| Formula | Symmetry | Case | Method | Result | experimental value |
|---|---|---|---|---|---|
| ZnCu2SiO4 | Pmn21 | NM calculation | r2SCAN meta-GGA | mass per unit volume 5.35 g/cm3; cohesive energy 4.76 eV atom⁻¹ | - |
| MnCu16Y7O32 | C2 | - | r2SCAN+U | mass per unit volume 6.10 g/cm3; decomposition energy (negative if stable) 35 meV per atom | - |
| dittmarite-type KMnPO4·H2O | - | - | r2SCAN+U+rVV10 | mass per unit volume 3.05 g/cm3; decomposition energy (negative if stable) -15 meV per atom | - |
| Al12Na | I4/mmm | - | r2SCAN meta-GGA | mass per unit volume 2.52 g/cm3; decomposition energy (negative if stable) 57 meV per atom; cohesive energy 3.35 eV atom⁻¹; total density of states (TDOS) at EF 0.34 per eV per atom | - |
| V2UO6 | P-31m | - | r2SCAN meta-GGA | mass per unit volume 7.01 g/cm3; decomposition energy (negative if stable) 1 meV per atom; cohesive energy 6.55 eV atom⁻¹ | - |
| Sc5Pt2Sb | I4/mcm | - | r2SCAN meta-GGA | mass per unit volume 7.25 g/cm3; decomposition energy (negative if stable) 24 meV per atom; cohesive energy 5.30 eV atom⁻¹; total density of states (TDOS) at EF 0.65 per eV per atom | - |
| RhNdCl | R-3m | - | vdW-DF3-opt2 | mass per unit volume 6.29 g/cm3; decomposition energy (negative if stable) 77 meV per atom; total density of states (TDOS) at EF 0.13 per eV per atom | - |
| Gd2ZrN3 | P-3m1 | - | r2SCAN meta-GGA | mass per unit volume 8.83 g/cm3; decomposition energy (negative if stable) 9 meV per atom; cohesive energy 6.54 eV atom⁻¹; total density of states (TDOS) at EF 0.18 per eV per atom | - |
| Al8In7Cu16SbSe16S16 | P1 | - | r2SCANh | mass per unit volume 4.77 g/cm3; decomposition energy (negative if stable) 55 meV per atom | - |
| Al5FeY | P4/mmm | - | r2SCAN meta-GGA | mass per unit volume 3.79 g/cm3; decomposition energy (negative if stable) 37 meV per atom; cohesive energy 4.17 eV atom⁻¹; total density of states (TDOS) at EF 0.28 per eV per atom | - |
| brannerite-type MnV2O6 | C2/m | - | r2SCAN+U | mass per unit volume 4.14 g/cm3; decomposition energy (negative if stable) -16 meV per atom | - |
| CaGe2 | P63mc | - | r2SCAN meta-GGA | mass per unit volume 4.37 g/cm3; decomposition energy (negative if stable) -43 meV per atom; cohesive energy 3.84 eV atom⁻¹; total density of states (TDOS) at EF 0.09 per eV per atom | - |
| IrAl2O6 | P42/mnm | - | r2SCAN meta-GGA | mass per unit volume 6.67 g/cm3; decomposition energy (negative if stable) 41 meV per atom; cohesive energy 5.60 eV atom⁻¹; total density of states (TDOS) at EF 0.12 per eV per atom | - |
| Al3Co4Ti | I4/mmm | - | r2SCAN meta-GGA | mass per unit volume 6.39 g/cm3; decomposition energy (negative if stable) 14 meV per atom; cohesive energy 4.85 eV atom⁻¹; total density of states (TDOS) at EF 0.25 per eV per atom | - |
| Ga4CdSb4Se | Imm2 | - | r2SCAN meta-GGA | mass per unit volume 5.51 g/cm3; decomposition energy (negative if stable) 27 meV per atom; cohesive energy 2.82 eV atom⁻¹ | - |
| CrOCl | Pmmn | - | r2SCAN+rVV10 | mass per unit volume 3.64 g/cm3; decomposition energy (negative if stable) 29 meV per atom; cohesive energy 4.70 eV atom⁻¹ | density 3.5 g/cm³ |
| InBiTe | P-3m1 | - | r2SCAN meta-GGA | mass per unit volume 6.55 g/cm3; decomposition energy (negative if stable) 26 meV per atom; cohesive energy 2.62 eV atom⁻¹; total density of states (TDOS) at EF 0.01 per eV per atom | - |
| Bi2Li4O5 | P-1 | - | r2SCAN meta-GGA | mass per unit volume 6.15 g/cm3; decomposition energy (negative if stable) 29 meV per atom; cohesive energy 3.97 eV atom⁻¹ | - |
| Ga39Co8Sc8 | I4/mmm | NM calculation | r2SCAN meta-GGA | mass per unit volume 6.72 g/cm3; cohesive energy 3.71 eV atom⁻¹; total density of states (TDOS) at EF 0.271 per eV per atom | - |
| Fe2Sr2LiN3 | C2/c | - | r2SCAN meta-GGA | mass per unit volume 4.56 g/cm3; decomposition energy (negative if stable) -63 meV per atom; cohesive energy 4.31 eV atom⁻¹ | - |
| L12 ZnPt3 | - | - | r2SCANh | mass per unit volume 18.42 g/cm3; decomposition energy (negative if stable) -4 meV per atom | - |
| Ba2SiTe4 | P21/m | - | r2SCAN meta-GGA | mass per unit volume 5.05 g/cm3; decomposition energy (negative if stable) -4 meV per atom; cohesive energy 3.83 eV atom⁻¹ | density 5.2 g/cm³ (monoclinic, calculated from lattice parameters, X-ray) |
| Zr2Ni3Si | P63/mmc | - | r2SCAN meta-GGA | mass per unit volume 7.65 g/cm3; decomposition energy (negative if stable) 52 meV per atom; cohesive energy 5.64 eV atom⁻¹; total density of states (TDOS) at EF 0.77 per eV per atom | - |
| stannite SnHgCu2Te4 | - | - | DFT (PBEsol) | mass per unit volume 6.74 g/cm3; decomposition energy (negative if stable) 21 meV per atom; total density of states (TDOS) at EF 0.07 per eV per atom | density 6.7539 g/cm³ (tetragonal, calculated from lattice parameters, X-ray diffraction) |
| TaSr2O3N | Immm | - | r2SCAN meta-GGA | mass per unit volume 6.76 g/cm3; decomposition energy (negative if stable) 46 meV per atom; cohesive energy 6.30 eV atom⁻¹ | - |
| AlY3S6 | Cmc21 | - | r2SCAN+rVV10 | mass per unit volume 3.57 g/cm3; decomposition energy (negative if stable) -2 meV per atom; cohesive energy 5.67 eV atom⁻¹ | - |
| anti-K2NiF4-type Bi2Ba4O | - | - | r2SCAN+rVV10 | mass per unit volume 6.33 g/cm3; cohesive energy 4.13 eV atom⁻¹ | - |
| WFeSr2O6 | P21/c | - | r2SCAN+U | mass per unit volume 6.69 g/cm3; decomposition energy (negative if stable) -20 meV per atom | - |
| YNiHg | Cmcm | - | r2SCAN meta-GGA | mass per unit volume 9.56 g/cm3; decomposition energy (negative if stable) -8 meV per atom; cohesive energy 3.55 eV atom⁻¹; total density of states (TDOS) at EF 0.59 per eV per atom | - |
| MnPd5Ge | P4/mmm | - | r2SCAN meta-GGA | mass per unit volume 10.10 g/cm3; decomposition energy (negative if stable) 3 meV per atom; cohesive energy 4.39 eV atom⁻¹; total density of states (TDOS) at EF 0.28 per eV per atom | - |
| Sn5La2 | Cmmm | - | r2SCAN meta-GGA | mass per unit volume 7.25 g/cm3; decomposition energy (negative if stable) -7 meV per atom; cohesive energy 4.09 eV atom⁻¹; total density of states (TDOS) at EF 0.36 per eV per atom | - |
| SrCu2Al3 | Cmcm | - | r2SCAN meta-GGA | mass per unit volume 4.47 g/cm3; decomposition energy (negative if stable) -7 meV per atom; cohesive energy 3.74 eV atom⁻¹; total density of states (TDOS) at EF 0.19 per eV per atom | - |